When a substitutional phosphorus impurity at the carbon site (P_C) in 4H-silicon carbide (4H polytype, quasicubic carbon site, +1 charge state) is calculated with HSE06 (partly with r2SCAN force constants) + T-matrix (remark: not checked against measurements; the defect's scattering is probably a little low; a charged defect's resonance can depend on the cell's size), the f_res,min from the phonon scattering phase shifts, sharp or broad resonance is 7.5 THz.
When an interstitial O2 molecule in amorphous In-Ga-Zn oxide (In:Ga:Zn = 2:1:3) (at a site beside a void where it rests at charge 0 as a triplet O2 molecule, with O bonded to Zn at 2.28 Å, and O bonded to Zn at 2.19 Å, Fermi level at the conduction band minimum, against O2 gas) is calculated with r2SCAN (remark: a learned potential made the glass; not checked against measurements, and a related check on crystals missed; without dispersion; one site in one model), the formation energy of the defect in the -1 charge state is 0.11 eV and the formation energy of the defect in the -2 charge state is -0.23 eV.
When the gas-phase reaction AlF3(py) → AlF3 + pyridine (py: pyridine) is calculated with a collision-limit estimate on r2SCAN-D4//PBE0-D3(BJ) (remark: not checked against measurements), the log10 of the upper-bound first-order rate constant (s⁻¹) in the high-pressure limit at 200 °C is -2.1 and the log10 of the upper-bound first-order rate constant (s⁻¹) in the high-pressure limit at 300 °C is 1.4.
When an O atom (bonded to 2 Ga and 1 Zn; to 2 Ga and 2 Zn without the defect; 3.95 Å from the defect) at interstitial H (charge +1; as a hydroxyl; nearest metals Zn at 2.5 Å, Zn at 2.6 Å, Ga at 3.3 Å, Zn at 3.4 Å and In at 3.4 Å) in a-InGaZnO4 at a low density of 5.24 g/cm³ is calculated with LAK on r2SCAN geometries (remark: such values missed their lab check; a learned potential made the glass; includes a lasting rearrangement of the glass), the oxygen-17 quadrupolar coupling C_Q is 4.04 MHz.
When Y on Zr's site next to interstitial H in monoclinic ZrO2 [P21/c] (charge -1, spin 1/2, about C1 symmetry, nucleus: Y with 7 O at 2.16 to 2.36 Å, part of the defect, 4.25 Å from the atom with the most spin) is calculated with DD-PBE0 on HSE06 geometries (remark: this charge is never the stable one), the Voronoi spin population of the atom is 0.000 electrons.
When Al(EtCp)I adsorbed on Al-terminated Ni2Al3(10-11) is calculated with rev-vdW-DF2 (remark: some starts fell apart, so it may be short-lived), the shortest Al_ads–Al_surf distance is 2.64 Å, the minimum adsorbate–surface C–Al distance is 2.07 Å, the minimum adsorbate–surface I–Al distance is 2.80 Å, the max. C-C bond length (adsorbate) is 1.55 Å, the length of the Al–C bond in the adsorbed state is 1.98 Å and the length of the Al–I bond in the adsorbed state is 2.83 Å.
We ran HSE06 on a substitutional lead impurity at the hafnium site (Pb_Hf) in hafnon (hafnium orthosilicate) (remark: a charge may not be stable) and found that its 0–0 transition energy for hole capture starting from charge state -1 is 3.65 eV, its reorganisation energy λ for hole capture by a centre of charge -1 is 1.10 eV, its avg. phonon energy (h⁺ capture at q = -1) is 80 meV, its lower-bound Huang-Rhys factor for capture of a hole by the defect with charge -1 is 13.7, its classical barrier for nonradiative hole capture in charge state -1 is 1.47 eV and its free-to-bound emission peak (radiative hole capture, initial q = -1) is 2.55 eV.
We ran RPBE on r2SCAN geometries on Au migration by the vacancy mechanism in TaB2 [P6/mmm] (on Ta's site, paired with a vacancy of Ta) (remark: not checked against measurements) and found that its vacancy–solute binding energy, positive for attraction is 1.05 eV.
We ran HSE06 on Zn on Al's site near the interface of amorphous Al2O3 on amorphous InGaZn4O7 (0.1 Å into the amorphous Al2O3 from interface 2, at a site bonded to 4 O) (remark: one site in one model; this method missed its lab check) and found that its a_iso (17O, atom with the most spin, q = 0) is -52.1 MHz.
When carbon trapped by the vanadium vacancy in V2N (divanadium nitride) [P-31m] (C with 6 V in its coordination shell, host N pushed out of the lattice sites) is calculated with RPBE on rescaled r2SCAN geometries (remark: not checked against measurements; the lowest interstitial has a host atom off its site, which may take a high barrier to reach; in the undisturbed crystal it would dissolve less, bind to vacancies more strongly and perhaps move faster; a site further from the vacancy may bind it more), the interstitial C–vacancy binding energy without zero-point correction (positive = attractive) is 0.02 eV and the E_b(C–vacancy) for interstitial C (positive = bound, incl. r²SCAN ZPE) is 0.02 eV.
When the abstraction reaction RuH2(PF3)4 + CH3 → RuH(PF3)4 + CH4 in the gas phase is calculated with ωB97M-V//ωB97X-D3(BJ) (remark: this method missed its lab check on activation energies), the activation enthalpy at 298 K relative to the separated reactants on the doublet surface is 1.1 kJ mol⁻¹.
When the reaction CH3OH* → CH2OH* + H* on Rh(211) precovered with 5.6 Cl per nm² (1.07 nm² cell) is calculated with harmonic transition-state theory on optB88-vdW//rev-vdW-DF2 (remark: the same calculation in rev-vdW-DF2 missed its lab check on clean surfaces' barriers; the barrier may be too high, as the path starts above the reactants' lowest state; any barrier to entering the layer is left out), the log10 of the reactive sticking coefficient at 300 °C, neglecting site blocking by the layer is -3.6.
We ran r2SCAN+rVV10 on the band of the Si-O stretch of OH bonded to Si (one mode per cell) at the reacting site before the step O-H* + SiMe3(NMe2) → O-SiMe3* + HNMe2 on α-quartz SiO2(10-10) slab with vicinal silanols at 7.6 per nm² (cell area 1.3 nm²) and found that its d_avg of the bonds involved in the stretching mode is 1.636 Å and its Cartesian harmonic force constant k coupling the two atoms along their bond is 24.9 eV/Å².
When the Pt(111)/w-Al0.67Sc0.33N(0001)/Pt(111) capacitor in short circuit (8 cation planes thick, ordered alloy with zigzag chains of the rarer cation, fcc Pt strained to fit the film, abrupt single-domain model, with Mo in place of the metal of the electrode's first plane at its top interface) is calculated with spin-polarized r2SCAN+rVV10 on geometries relaxed without spin (remark: not checked against measurements; an electrode reconstructed), the [E(P↑) − E(P↓)]/A is 2.32 J/m^2.
We ran r2SCAN with half a core hole on an O atom (neighbours Ga at 1.82 Å (which has 4 O), Ga at 1.97 Å (5 O), Ga at 2.11 Å (5 O), Ga at 2.24 Å (5 O)) in amorphous gallium zinc oxide with an atomic Ga:Zn ratio of 2:1 (defect-free, melt-quenched sample 5, broadened by 1 eV, energy scale aligned to the experimental peak of ZnO) (remark: not checked against measurements; a learned potential made the glass) and found that its oxygen K-edge photoabsorption cross section at peak 1 of 2 is 0.91 Mb and its oxygen K-edge photoabsorption cross section at peak 2 of 2 is 1.34 Mb.
When Ge (Fd-3m) substitutionally doped with 1.4×10²¹ cm⁻³ Zn (3.12 at.%) (periodic dopants in charge state q = 0, undoped lattice parameters from r2SCAN, w/o SOC, CB edge taken as E_c(L)) is calculated with LAK on r2SCAN geometries (remark: not checked against measurements), the doping shift ΔE_v of the lowest-energy component of the split VB edge is -0.909 eV, the spectral weight (SW) of the lowest of the levels split from the top of the valence band is 10 %, the valence band edge shift due to doping (second split component from the bottom) is 0.353 eV and the spectral weight carried by the second-lowest component of the split valence band maximum is 88 %.
We ran HSE06 on an H atom in an interstitial position near the boundary between monoclinic ZrO2(001) and amorphous SiO2 (a-SiO2 at 6.3 Å from interface 1, q = +1 with 1 bonded O, q = -1 with 1 bonded Si, Fermi level at E_V of monoclinic ZrO2, against gas-phase H2 molecules) (remark: one site in one model; its depth differs with its charge; not checked against measurements) and found that its formation energy, charge state +1 is -2.29 eV.
When the W/o-Hf0.5Zr0.5O2/W stack in short circuit ((001)-oriented Pca2_1 film, (110)-oriented metal) (8-cation-layer film, cation-ordered, strained bcc W electrodes matching the film, abrupt single domain, cubic fluorite taken as zero polarization, Nb in place of W in the top electrode's first plane) is calculated with PBEsol with a finer k-mesh on r2SCAN+rVV10 geometries (remark: not checked against measurements), the [E(P↑) − E(P↓)]/A is 0.61 J/m^2.
We ran HSE06-D3(BJ)//r2SCAN+rVV10 on the etch step (*Si)2(*SiF)SiF → the surface without it + SiF2(g) (SiF2 leaving, with its neighbour's F; doped with P; P in place of a subsurface Si, two bonds from the site) on Si(100)-(2×1):F with one F per dimer atom (1.18 nm² surface cell) (remark: a state is metallic, and so sensitive to the k-mesh; its electronic state is in doubt; its k-points omit Γ, so the gap may be too wide) and found that its computed electronic band gap of the thin slab prior to the step, with surface states included is 0.00 eV.
We ran HSE06 on Ag on B's site in Al7BN8 [Cm] (an ordered alloy) and found that its r_min(Ag–N), charge state q = -2 is 2.25 Å and its Ag displacement from the ideal lattice site, charge state -2 is 0.07 Å.
When (Zn, Ge)-codoped AlN in the rocksalt structure (16.7% and 16.7% of cation sites, respectively) (stress-free, Al32Zn8Ge8N48 SQS supercell, one configuration) is calculated with PBEsol (remark: not checked against measurements), the lattice constant a is 4.114 Å.
We ran CCSD(T)//ωB97X-D3(BJ) on In(CH3)2(OH) + H2O → In(CH3)(OH)2 + CH4 (gas-phase protonolysis) (remark: the same calculation in ωB97M-V missed its lab check on activation energies; its basis overbinds saddles with such heavy atoms, so the barrier is probably too low) and found that its ΔH‡ (298 K, singlet path, vs. separated reactants) is 57.8 kJ mol⁻¹.
We ran PBEsol on Y at the Σ13 (320)[001] symmetric tilt grain boundary in fcc Cu (one solute atom per 0.69 nm²) (remark: the same calculation in r2SCAN missed its lab check) and found that its segregation energy at the preferred site with respect to the substitutional position in bulk Cu (negative = exothermic) is -1.79 eV.
When an O vacancy in amorphous In-Ga oxide (In:Ga = 1:2) (180-atom sample no. 6) is calculated with DD-PBE0 + transition-state theory with r2SCAN prefactors (remark: a learned potential made the glass; not checked against measurements; corrected for the glass's own relaxation), the log10 of the Arrhenius prefactor of the diffusivity in cm²/s for charge +2 between 100 and 400 °C is -0.4.